Ag1 In1 Te3 Zr1 (010) (No. 11), film thickness 10.2 Å
functional: LDA
remark: doubtful: it includes the strain energy of another functional's geometry
γ_surf: 0.54 J m⁻²

Cu1 Mg4 Pt1 (100) (No. 97), film thickness 9.6 Å
functional: PBEsol
γ_surf: 1.24 J m⁻²

Ag1 Ga1 O2 (010) (No. 33), film thickness 7.1 Å
functional: HSE06
γ_surf: 1.05 J m⁻²

Cr1 Rh2 Te4 (110) (No. 12), film thickness 3.8 Å
functional: PBEsol
γ_surf: 0.66 J m⁻²